* wurtzite AlN (P63mc), Sc on Al's site next to a vacancy of N, charge +2, spin 1/2, about Cs symmetry, nucleus: Al with 4 N at 1.86 to 1.91 Å, 6.17 Å from the atom with the most spin, mean of 2 alike: r2SCAN on HSE06 geometries (remark: the isotropic part lacks core polarization) ²⁷Al isotropic hyperfine coupling constant 6.49 MHz, b(²⁷Al) = (A_∥ − A_iso)/2 0.65 MHz
* theta-aluminium oxide (C2/m), gallium substitutional on aluminum neighboring a nitrogen substitutional on oxygen, charge 0, spin 1/2, on the Al site with 4 O at a mean 1.77 Å and the O site with 3 Al at a mean 1.79 Å, about C1 symmetry, nucleus: Al with 5 O at 1.88 to 2.02 Å and 1 N at 1.90 Å, 1.9 Å from the atom with the most spin: r2SCAN on HSE06 geometries (remark: the isotropic part lacks core polarization) ²⁷Al isotropic hyperfine coupling constant -30.9 MHz, b(²⁷Al) = (A_∥ − A_iso)/2 0.63 MHz